First-principles data

formula & space group & case & functional & result \\
\hline
tetragonal MgAu$_{3}$ & I4/mmm & - & PBEsol & resistivity ρ at 300 K 5 micro-ohm cm \\
rhombohedral BaIn$_{2}$PbO$_{6}$ & R$\bar{3}$ & - & MACE-MPA-0 (machine-learned potential) & elastic constant C$_{44}$ 16.12 GPa; ν$_{VRH}$ 0.320; speed of sound (longitudinal, polycrystalline) 4.347 km/s; polycrystalline shear wave velocity 2.237 km/s; θ$_{D}$ from elastic constants 283.2 K \\
trigonal Ga$_{3}$As$_{2}$Sb & P3m1 & - & r2SCANh & calculated smallest direct gap 0.384 eV \\
cubic CoPt$_{3}$ & Pm$\bar{3}$m & (001) in-plane biaxial strain of +3% & MEAM (force field) & lowest optical phonon frequency at Γ (imaginary shown as negative) 140.2 1/cm \\
orthorhombic Ti$_{4}$Bi$_{2}$Sb$_{5}$As & Amm2 & (010) in-plane biaxial strain of +2.4% & HSEsol & N(E) within ~0.4 eV of E$_{F}$ 0.269 states/eV per atom; ΔE vs. the undeformed cell 15.07 meV atom⁻¹; avg. in-plane stress (+ = tension) 4.690 GPa \\
Na2TlInBr4 & P2/m & +1.5% uniaxial strain along [100] & N12 & cell volume per atom 32 Å³ per atom \\
CdHgBe2Te4 & P3m1 & - & HSE06 & calculated smallest direct gap 1.363 eV \\
In4NAs3 & Pmm2 & - & r²SCAN & N(E) within ~0.2 eV of E$_{F}$ 0.031 states/eV per atom \\
trigonal Mg$_{3}$Zn$_{3}$S$_{4}$Se$_{2}$ & P3m1 & fixed Cd$_{3}$Zn$_{3}$S$_{4}$Se$_{2}$ cell & HSE06 & calculated band gap 2.6 eV \\
tetragonal Ba$_{4}$SrTe$_{5}$ & I4/mmm & - & HSE06 & heat of formation -2.0 eV atom⁻¹ \\
tetragonal BaMg$_{6}$Al$_{2}$ & P4/mmm & - & PBEsol & cell volume per atom 25 Å³ per atom \\
tetragonal CaCu$_{2}$SiS$_{4}$ & I$\bar{4}$2m & uniaxial strain ∥ [100]: -0.8% & SevenNet-l3i5 (machine-learned potential) & ΔE vs. the undeformed cell 0.165 meV atom⁻¹; uniaxial stress σ (positive in tension) -0.316 GPa \\